When an In atom (with a share of the trapped electrons; neighbours O at 2.04, 2.19 and 2.22 Å; nearest metal Ga at 2.63 Å; 2.53 Å from the defect) at an O vacancy holding one H (charge -1; as H on metal; the missing O was bonded to 1 In and 3 Ga; nearest metals Ga at 2.0 Å, Ga at 2.2 Å, Ga at 2.5 Å, In at 2.5 Å and In at 2.9 Å) in amorphous InGaZnO4 is calculated with DFT-r2SCAN (remark: such values missed their lab check, which had only other elements; a learned potential made the glass; metals trap two of the electrons, and in HSE06 such forms are almost never as stable as charge +1), the C_Q(¹¹⁵In) is -338 MHz and the quadrupolar asymmetry is 0.47.
We ran RPBE//r2SCAN+rVV10 on the reaction Co* + 2 Cl* + CH3OH(g) → Co vacancy + CoCl(OCH3)(g) + HCl(g) at a top Co atom (originally bonded to 5 Cl) on CoCl2(10-14) facet (lateral cell area of 1.49 nm²) (remark: r2SCAN+rVV10 missed its lab check on which materials etch) and found that its overall reaction energy, normalized per atom removed is 1.48 eV.
When In on Hf's site in monoclinic HfO2 (space group P21/c) (charge -1, no free-carrier scattering, 1e20 defects/cm³, averaged over directions) is calculated with HSE06 (partly with r2SCAN force constants) + T-matrix and Boltzmann transport (remark: the same calculation in r2SCAN missed its lab check on dopants that give free carriers; the defect's scattering is probably a little low; the host's anharmonic force constants fit less well than usual), the suppression of the phonon thermal conductivity at 300 K is 4.9 % and the 300 K thermal resistivity rise due to defects is 3.9 m K/kW.
When the reaction Zr-O-H* + HfCl4 → Zr-O-HfCl3* + HCl (next cycle's ligand exchange; following O-H* + ZrCl4 → O-ZrCl3* + HCl and then O-ZrCl3* + H2O → O-ZrCl2(OH)* + HCl and then O-ZrCl2(OH)* + H2O → O-ZrCl(OH)2* + HCl and then O-ZrCl(OH)2* + H2O → O-Zr(OH)3* + HCl; the grafted Zr is bonded to one O and one OH of the surface) on α-cristobalite SiO2(101) with single silanols (one OH per surface Si) at 4.9 per nm² (1.63 nm² slab cell) is calculated with HSE06-D3(BJ)//r2SCAN+rVV10 (remark: r2SCAN+rVV10 missed its lab check on barriers; a lower path may exist), the activation energy from the adsorbed state is 1.29 eV, the energy of the transition state above the separated reactants is -0.81 eV, the activation energy of the reverse reaction starting from the adsorbed products is 0.04 eV and the maximum uphill energy along the full pathway through desorption, from any state to any later one is 1.37 eV.
When a Ti atom (bonded to 6 N at 1.87 to 2.42 Å and 1 O at 2.10 Å; bonded to the added N; 0.3 Å outside the electrode's outer plane) at interstitial N (1.7 Å into the monoclinic HfO2(010) from the electrode's outer plane) in a stack of MIM structure with a monoclinic HfO2(010) dielectric, TiN(001) electrodes and 3.7 × 10¹⁴ cm⁻² of excess O is calculated with r2SCAN ΔSCF (remark: atoms' shifts narrowly missed their lab check; one small model of the interface; includes a wider rearrangement of the stack), the Ti 2p chemical shift relative to the same atom in the absence of the defect is 0.12 eV.
When Al(CH3)3(ads) → Al(CH3)2(ads) + CH3(ads) on Al-covered Ru(0001), initial Al coverage 13.8 atoms nm⁻² (simulation cell of 1.02 nm² in the surface plane) is calculated with RPBE//rev-vdW-DF2 (remark: the surface itself rearranges), the Ea,app (from the gas-phase reactant) is 0.30 eV.
When θ-CuGa2 (space group P4/mmm) (r2SCAN structure) is calculated with DFT-HSE06, the ballistic conductance per unit area across the (001) plane is 0.604 ×10¹⁵ S/m², the ballistic conductance per unit area across the (100) plane is 0.780 ×10¹⁵ S/m², the ballistic conductance per unit area across the (110) plane is 0.812 ×10¹⁵ S/m², the ballistic conductance per unit area across the (101) plane is 0.751 ×10¹⁵ S/m² and the ballistic conductance per unit area across the (111) plane is 0.803 ×10¹⁵ S/m².
When the etch step (*Ge)2(*GeH)GeH + H2O(g) + H2O(g) → (*Ge)2(*GeH)Ge(OH) + H2(g) + H2O(g) (H2O replacing H, with a second H2O as the proton's relay) on (2×1)-reconstructed Ge(100) surface with each dimer atom capped by a single H (periodic slab with a lateral area of 1.28 nm²) is calculated with r2SCAN+rVV10, the dipole change Δμ per cell along the outward surface normal (TS minus starting surface) is 0.13 e Å, the TS Hirshfeld charge (reacting Ge atom) is 0.17 e and the dipole moment change Δμz per cell (z pointing out of the surface, after minus before the step, any volatile product removed) is -0.02 e Å.
We ran PBE0-D3(BJ)//ωB97X-D3(BJ) on the polar dissociation of an isolated MoOCl(NH2) molecule to MoO(NH2)⁺ and Cl⁻ by electron impact (remark: not checked against measurements; a ground state's spin is unsure) and found that its Eth (thermochemical, 0 K) is 8.52 eV.
We ran r2SCAN+rVV10//rev-vdW-DF2 on the reaction RhO(Cp)* → RhO* + (Cp)* on Rh(111) (remark: this method puts whole depositions too far uphill; the slab's lower magnetic state isn't used) and found that its reaction energy E_rxn, non-interacting separate adsorbates is 0.02 eV.
When Pt5AgP (space group P4/mmm) (r2SCAN-relaxed structure) is calculated with r2SCAN + Boltzmann transport with a constant mean free path (remark: this method missed its lab check; the lattice has imaginary phonons at 295 K in one or more functionals; the mean Hall coefficient's sign depends on the scattering that is assumed; the bands' parts of the mean Hall coefficient nearly cancel, so unequal scattering could change even its sign), the weak-field ordinary Hall coefficient at 295 K with the magnetic field along the a axis is 1.29 ×10⁻¹⁰ m³/C, the weak-field ordinary Hall constant at 295 K for a c-axis field (positive if hole-like) is 0.766 ×10⁻¹⁰ m³/C and the ordinary Hall effect (OHE) coefficient averaged over orientations at 295 K (weak field, negative for electrons) is 1.12 ×10⁻¹⁰ m³/C.
When a surface O atom (bonded to 3 Al, and to Mo of the adsorbate; level with the adsorbate-free surface's top heavy atom; one of 2 alike) beside reacted MoF6 (split into F4Mo (on Al and O) and 2 × F (on Al)) on clean α-Al2O3(0001) (surface coverage 0.73 nm⁻²) is calculated with HSE06 ΔSCF on r2SCAN+rVV10 geometries (remark: its lab check passed, but had no case like this; other products may be lower), the O 1s binding energy (referenced to the vacuum level of the adsorbate-free surface, calibrated to one measured line) is 536.36 eV and the O 1s relative binding energy (substrate line set to zero) is 1.13 eV.
We ran scalar-relativistic MP2 on an isolated pair of neutral Rh and Pb atoms (lowest electronic state found, spin-unrestricted) (remark: unlike r2SCAN's) and found that its net number of unpaired spins at a separation of 1.3 Å is 1.
We ran DD-RSH-CAM on a Sc dopant on an In site (ScIn) in zincblende InP and found that its stable dopant charge state q (the only one) is 0.00 e.
When MoO2Cl2 adsorbed on a full inhibitor layer of 3-hexyne (bound by hexyne → C6H9* + ½ H2; 3.3 per nm²) on bare Mo(110) (1.54 nm² cell, gas at 10 Pa) is calculated with transition-state theory on rev-vdW-DF2//r2SCAN+rVV10 (remark: not checked against measurements; the adsorbed precursor is ionized, so this holds only at about one per cell; with estimated vibrations), the log₁₀ of the equilibrium fractional surface coverage of the undissociated molecule at 400 °C, reactions excluded is -9.2.
When the reaction Zn-O + H2O → Zn-OH + H-O of one molecule with one Zn-O bond in glassy Zn2SiO4 (one Zn–O bond (1.93 Å, chosen for a low saddle-point energy), Zn under attack 4-fold coordinated by O, leaving O shared by 1 Si and 2 Zn at 107° and 117° to the bond) is calculated with r2SCAN+rVV10 (remark: this method missed its lab check on reaction energies; a learned potential made the glass; other bonds change too; the search is unsure in glasses with a metal; the attacked bond doesn't fully break), the reaction free energy ΔG (T = 25 °C, p = 1 bar for each gas) is -0.44 eV, the reaction free energy ΔG (T = 400 °C, p = 1 bar for each gas) is 0.19 eV and the reaction free energy ΔG (T = 900 °C, p = 1 bar for each gas) is 1.00 eV.
We ran rev-vdW-DF2//r2SCAN+rVV10 on Ta(NMe2)5 adsorbed on Si(100)-(2×1), with one F on each dimer atom (coverage 0.85 per nm², reacted: split into TaC8H24N4F (with F from the surface, unbound) and C2H6N (on Si), 1 Ta-N bond opened) (remark: not checked against measurements; other products may be lower) and found that its adsorption energy of the reacted state relative to the gas-phase molecule (negative if exothermic) is -1.43 eV.
When Sc3MgRu2 (space group P4/mmm) (r2SCAN structure) is calculated with HSE06 + Boltzmann transport with a constant mean free path (remark: not checked against measurements), the orbital magnetoresistance with the field perpendicular to the current (three-axis average, field × mean free path = 100 T nm) is 1.4 %, the orbital magnetoresistance with the field perpendicular to the current (three-axis average, field × mean free path = 1000 T nm) is 30 %, the orbital Δρ/ρ (B ∥ I, three-axis average, Bℓ = 100 T nm) is 0.22 % and the orbital Δρ/ρ (B ∥ I, three-axis average, Bℓ = 1000 T nm) is 5.1 %.
When a Ni antisite on the Al site (NiAl) in B2 NiAl is calculated with DFT-r2SCAN (remark: not checked against measurements), the isotropic elastic dipole (positive for lattice expansion) is -3.4 eV.
We ran ωB97X-D3(BJ) on the transition state (TS) of C6H5NH2(g) + SiCl(OSiH3)3(g) → HCl(g) + Si(OSiH3)3(NHC6H5)(g) (singlet path, step 1 of 2; second reactant: a molecular model of a chloride; surface modeled: silica) and found that its distance between the H and N atoms whose bond is broken in the reaction is 1.02 Å, its Mayer bond index of the H-N bond that the reaction cleaves is 0.92, its distance between the Si and Cl atoms whose bond is broken in the reaction is 2.28 Å, its Mayer bond index of the Si-Cl bond that the reaction cleaves is 0.76, its H–Cl separation for the bond created by the reaction is 2.43 Å and its Mayer bond order (MBO) of the H–Cl bond created during the reaction is 0.03.
We ran DD-RSH-CAM on the P interstitial (P_i) in zincblende CdS (space group F-43m) (remark: a lower state may be missing; a charge may not be stable; this method missed its lab check) and found that its ε(2+/3+) − Ev is 1.18 eV, its Ec − ε(2+/3+) is 1.50 eV, its ε(+/2+) − Ev is 1.27 eV and its Ec − ε(+/2+) is 1.41 eV.
We ran scalar-relativistic r2SCAN on an isolated V⁰–Rh⁰ atom pair (lowest state found, E_int/Vnn, with Vnn the nuclear repulsion energy) (remark: not checked against measurements) and found that its screening function at an interatomic distance of 0.25 Å is 0.177, its screening function at an interatomic distance of 0.3 Å is 0.140, its screening function at an interatomic distance of 0.35 Å is 0.109, its screening function at an interatomic distance of 0.4 Å is 0.0870, its screening function at an interatomic distance of 0.45 Å is 0.0703 and its screening function at an interatomic distance of 0.5 Å is 0.0575.
We ran DFT-r2SCAN on the Ir interstitial (Ir_i) in beta-Si3N4 (most stable configuration of each charge state) (remark: not checked against measurements) and found that its relaxation volume in charge state 0 is 4.8 Å3.
We ran DFT-r2SCAN on an In atom (bonded to 5 O; 3.13 Å from the defect) at interstitial H (charge +1; as a hydroxyl; nearest metals Zn at 2.4 Å, In at 2.6 Å, Ga at 2.7 Å, In at 3.1 Å and In at 3.1 Å) in amorphous In-Ga-Zn oxide (In:Ga:Zn = 3:1:1) (remark: not checked against measurements; a learned potential made the glass; without the cell's charged background, about 0.2 eV higher per unit of positive charge; with the core hole its sign may differ) and found that its initial-state contribution to the In 1s binding energy shift from the average over In atoms in the defect-free film is -0.10 eV and its defect-induced initial-state shift in the In 1s binding energy of the same atom is -0.01 eV.
We ran transition-state theory on optB88-vdW//r2SCAN+rVV10 on H2O adsorbed on a full inhibitor layer of butylphosphonic acid (bound by BuPO3H2 + OH* → PC4H10O3* + H2O; 4.5 per nm²) on hydroxylated m-ZrO2(-111) with 4.5 × 10¹⁴ bridging OH/cm² (A = 1.33 nm², P = 10 Pa) (remark: r2SCAN+rVV10 missed its lab check on layers' densities and losses; the reference surface relaxed to a lower form) and found that its log₁₀ of the equilibrium fractional surface coverage of the undissociated molecule at 250 °C, reactions excluded is -7.0.
We ran PBEsol on rescaled r2SCAN geometries on an unsupported 1.75-nm-thick nanosheet with (0001) faces, made of MoP (space group P-6m2) (11-atomic-layer slab with two P-terminated surfaces) (remark: not checked against measurements) and found that its energy ΔE above the bulk crystal at T = 0 K with a black phosphorus reservoir for atoms in excess of stoichiometry is 0.142 eV/atom and its excess energy per unit nominal surface area at 0 K with black P as the reference for surplus atoms is 1.40 J m⁻².
When the mean line of the regular As atoms inside the In0.5Al0.5As in a stack of fully strained In0.5Al0.5As epilayer on In0.5Ga0.5As(001) is calculated with PBEsol ΔSCF on HSE06 geometries (remark: one small model of the interface; the alloy is an ordered stand-in; includes this model's interface dipole), the As 3d core-electron binding energy shift (ΔCEBE) from gas-phase AsH3 (vacuum-level reference) to the solid (In0.5Ga0.5As VBM reference) is -8.09 eV.
When the reaction OH(surface) + HCl(g) → Cl(surface) + H2O(g) on hydroxylated bixbyite Y2O3(111) surface bearing 3.1 bridging OH/nm², after 0.5 OH/nm² were substituted by Cl (lateral cell area of 1.94 nm²) is calculated with RPBE//r2SCAN+rVV10 (remark: not checked against measurements), the ΔEr averaged over coverage from 0 to this value is -0.92 eV.
We ran rev-vdW-DF2 on a vacancy of Ti in free-standing monolayer TiS3 (remark: the same atoms are lower as another defect; such values missed their lab check) and found that its ε(-/0) − Ev is 0.50 eV, its Ec − ε(-/0) is -0.20 eV and its CTL (0/-1) w.r.t. vacuum is -5.08 eV.
When the dissociation of NO* into N* and O* on Si-terminated C49 TiSi2(021) (lattice parameters a < c < b) is calculated with harmonic transition-state theory on RPBE//rev-vdW-DF2 (remark: the surface itself rearranges), the log10(kf/s⁻¹) at 200 °C is 12.5, the log10(kf/s⁻¹) at 300 °C is 12.6, the log10(kf/s⁻¹) at 400 °C is 12.7 and the log10 of the site-normalized backward rate constant in s⁻¹ at unit coverages, 300 °C is -16.4.
When a Na dopant on a Mg site (NaMg) in normal spinel MgAl2O4 is calculated with DFT-HSE06 (remark: a lower state may be missing; not checked against measurements), the zero-phonon line for electron capture in charge state 0 is 6.17 eV, the Franck–Condon relaxation energy on electron trapping by the 0 charge state is 1.33 eV, the mean energy of the phonons coupled to electron capture by a center of charge 0 is 82 meV, the lower limit of the Huang-Rhys parameter for electron capture at q = 0 is 16.3, the classical energy barrier to non-radiative electron capture by the defect in charge state 0 is 4.39 eV and the free-to-bound emission peak (radiative electron capture, initial q = 0) is 4.84 eV.
When the gas-phase dissociation InMeF(dmp)⁺ → InMeF⁺ + dmp (dmp: 3-dimethylaminopropyl) is calculated with ωB97M-V//ωB97X-D3(BJ) (remark: not checked against measurements), the E_diss at 0 K is 2.82 eV.